DFT results

Crystal	Symmetry	Method	Remark	Result
HgPbS2	P-4m2	WC	-	highest zone-centre vibration of the computed cell 264.8 cm⁻¹
Ca3Hf2ZrN6	C2/m	HSE06 hybrid DFT	-	highest zone-centre vibration of the computed cell 633.0 cm⁻¹; energy of mixing from CaHfN2 and CaZrN2 in the R-3m structure 0.511 meV/atom
CoNi3F4Br4	Cm	rVV10	not the ground state	highest zone-centre vibration of the computed cell 353.8 cm⁻¹; largest spin moment on one atom 2.522 μB; energy of mixing from CoFBr and NiFBr in the P21/m structure 3.653 meV/atom
cadmium orthosilicate (Cd2SiO4)	Pbam	DFT (PBEsol)	-	highest zone-centre vibration of the computed cell 756.4 cm⁻¹
wurtzite ZnO	P63mc	SevenNet-l3i5 (machine-learned potential)	-	highest zone-centre vibration of the computed cell 513.0 cm⁻¹
YPd3Au2	Cmmm	MACE-MPA-0 (machine-learned potential)	-	highest zone-centre vibration of the computed cell 242.1 cm⁻¹
Mg3ZnTe4	Cm	r2SCAN meta-GGA	-	highest zone-centre vibration of the computed cell 284.6 cm⁻¹
LiMgZn3Al	R3m	DFT (PBEsol)	-	highest zone-centre vibration of the computed cell 375.1 cm⁻¹; energy of mixing from Mg2Zn3Al and Li2Zn3Al in the R-3m structure -19.82 meV/atom
BiSb3Te6	Cm	PET-OMAD-S+D3(BJ) (machine-learned potential)	-	highest zone-centre vibration of the computed cell 167.6 cm⁻¹; energy of mixing from Bi2Te3 and Sb2Te3 in the R3m structure 0.051 meV/atom
Mo3WS4Se4	P1	rVV10	-	highest zone-centre vibration of the computed cell 408.0 cm⁻¹; energy of mixing from MoSSe and WSSe in the Cm structure -1.804 meV/atom
Ca2Ga2Al2Se7S	Pm	PET-OMat-S (machine-learned potential)	-	highest zone-centre vibration of the computed cell 394.7 cm⁻¹; energy of mixing from CaGaAlS4 and CaGaAlSe4 in the Cmcm structure 0.102 meV/atom
MgCd2HgS2Se2	Pm	HSE06 hybrid DFT	-	highest zone-centre vibration of the computed cell 325.8 cm⁻¹; energy of mixing from Cd3HgS2Se2 and Mg3HgS2Se2 in the Pmm2 structure 0.923 meV/atom
SnPb2O4	P1	rVV10	-	highest zone-centre vibration of the computed cell 615.1 cm⁻¹; energy of mixing from Sn3O4 and Pb3O4 in the P21/c structure -47.04 meV/atom
MgIn2SiO6	R-3	HSE06 hybrid DFT	-	highest zone-centre vibration of the computed cell 750.5 cm⁻¹
ZrTi2Se3H3I3	Cm	HSE06+D3	-	highest zone-centre vibration of the computed cell 1132 cm⁻¹; energy of mixing from ZrSeHI and TiSeHI in the R3m structure 11.23 meV/atom
BaSr3Zn2As2Sb2	Pm	DFT (PBEsol)	-	highest zone-centre vibration of the computed cell 260.4 cm⁻¹; energy of mixing from Ba2ZnAsSb and Sr2ZnAsSb in the P21/m structure 4.131 meV/atom